1. Nb3Mo3SiGe [R3]: r2SCAN meta-GGA C33 363.1 GPa, C44 130.3 GPa, Poisson's ratio (Hill) 0.271, speed of sound (longitudinal, polycrystalline) 6.592 km/s, v_t (polycrystal) 3.693 km/s, Debye temperature Θ_D from the average sound velocity 488.5 K
2. SrIrIn2 [Cmcm, No. 63]: OFR2 atomic volume 24 Å³ per atom
3. PdIn2Br4Cl2 [I4/mmm, No. 139]: DFT (PBEsol) atomic volume 27 Å³ per atom
4. NpCu4Al8 [I4/mmm, No. 139], +4.5% biaxial strain in the (001) plane: PBEsol+SOC (remark: doubtful) magnetic moment per atom 0.0 Bohr magnetons per atom
5. BaCuO2 [Cmmm, No. 65], +1.6% uniaxial strain along [010]: HSE12s calculated VBM–CBM gap 0.0 eV
6. PtCo2Ge4 [R-3m]: DFT (PBEsol) electronic density of states near the Fermi level (within about 0.2 eV) 0.479 states/eV per atom
7. SnI3 [R-3, No. 148]: rev-vdW-DF2 atomic volume 47 Å³ per atom
8. Co4Ga [I4/m, No. 87], -1.2% biaxial strain in the (001) plane: DFT (PBEsol) unit cell dimension a 5.480 Å, lattice parameter c 3.574 Å, density 9.454 g/cm^3, nearest-neighbor distance averaged over all atoms 2.406 Å, minimum distance from Ga to its nearest neighbors 2.470 Å, longest Ga–X distance (X = first-shell neighbor) 2.495 Å
9. Mo5SSe4Te5 [P3m1, No. 156]: rev-vdW-DF2 (remark: doubtful: the average over energy may be far from the value at the Fermi level itself, and can even change the other way) electronic density of states near the Fermi level (within about 0.4 eV) 0.560 states/eV per atom
10. Ba2PbWO6 [C2/m, No. 12]: optB88-vdW calculated E_g (direct) 2.035 eV
11. MgHf2Ni4Al [P-3m1]: DFT (PBEsol) electronic density of states near the Fermi level (within about 0.4 eV) 0.621 states/eV per atom
12. FeIr2Al3 [P4/mmm]: r2SCAN meta-GGA magnetic moment per atom 0.0 Bohr magnetons per atom
13. ZrMnIrGe [F-43m, No. 216]: MS2 atomic volume 15 Å³ per atom
14. MgZn6S6Se [R3m, No. 160], +2% biaxial strain in the (0001) plane: PET-OMat-S+D3(BJ) (machine-learned potential) atomic volume 21 Å³ per atom
15. Si2CN4 [Aea2, No. 41], -4.5% biaxial strain in the (010) plane, other dimensions held: DD-r2SCANH calculated E_g (direct) 7.287 eV
16. Rb2UF6 [P-62m, No. 189]: r2SCAN meta-GGA (remark: doubtful; without LO-TO splitting) highest phonon wavenumber at q = 0 (without LO–TO splitting) 451 cm⁻¹
17. Nb3Cr3Ge2 [R32, No. 155]: PET-OMat-S (machine-learned potential) (remark: without LO-TO splitting) highest phonon wavenumber at q = 0 (without LO–TO splitting) 273 cm⁻¹
18. Sc6Sb4SeS [C2]: r2SCAN meta-GGA calculated VBM–CBM gap 0.0 eV
19. Nb2Co2Al [Immm, No. 71]: DFT (PBEsol) electronic density of states near the Fermi level (within about 0.2 eV) 1.033 states/eV per atom, polycrystalline shear modulus in the Voigt-Reuss-Hill approximation 60.33 GPa, Young's modulus (Voigt–Reuss–Hill average) 164.9 GPa, Poisson's ratio (Hill) 0.367, speed of sound (longitudinal, polycrystalline) 6.055 km/s, v_t (polycrystal) 2.776 km/s
20. LiScSeTe [R3m]: SCAN+rVV10 effective mass of electrons 1.51 mₑ
21. In3GaAs3P [P4/mmm, No. 123], +2.4% biaxial strain in the (001) plane, other dimensions held: r2SCAN meta-GGA nearest-neighbor distance averaged over all atoms 2.724 Å, minimum distance from As to its nearest neighbors 2.641 Å, longest As–X distance (X = first-shell neighbor) 2.906 Å
22. Zr2C [P-3m1]: HSE06 hybrid DFT electronic density of states near the Fermi level (within about 0.2 eV) 0.415 states/eV per atom, average electron speed at the Fermi level 4.301 10⁵ m/s
23. Y4Hf3 [I4/mmm]: r2SCAN meta-GGA incompressibility 55 GPa
24. Ba2Ca2Zn2AsPBi2 [Cm, No. 8], at 6 GPa: HSE06 hybrid DFT longest Bi–X distance (X = first-shell neighbor) 2.707 Å, volume change -10.72 %
25. Ga3B2P2Sb3 [I-4m2]: SevenNet-l3i5 (machine-learned potential) (remark: doubtful: it relaxed to a cell whose proportions differ from the given one's by over 8%; without LO-TO splitting) highest phonon wavenumber at q = 0 (without LO–TO splitting) 598 cm⁻¹
26. Cd6S2Se3Te [Cm, No. 8]: r2SCAN meta-GGA effective mass of electrons 0.11 mₑ
27. AuNCO [Cmcm, No. 63], at 8 GPa: M06-SX calculated E_g (direct) 1.949 eV
28. Fe5GaZn2 [P4/mmm, No. 123]: PBEsol+DMFT largest paramagnetic-state d-shell local moment at long times 1.920 μB, highest instantaneous on-site magnetic moment of the d electrons 2.371 μB
29. Hf3S4SeTe [P3m1]: r2SCAN+D3(BJ) atomic volume 24 Å³ per atom
30. AlSb2GaN4 [I-4, No. 82]: PET-OMat-S (machine-learned potential) (remark: without LO-TO splitting) highest phonon wavenumber at q = 0 (without LO–TO splitting) 626 cm⁻¹
31. C5H5NTe3 [P-1, No. 2]: r2SCAN+D3(BJ) unit cell dimension a 4.461 Å, b-axis lattice constant 7.213 Å, lattice parameter c 13.60 Å, density 3.679 g/cm^3, nearest-neighbor distance averaged over all atoms 1.398 Å, minimum distance from C to its nearest neighbors 1.086 Å
32. CdAlSbSe [R3m, No. 160]: DFT (PBEsol) atomic volume 29 Å³ per atom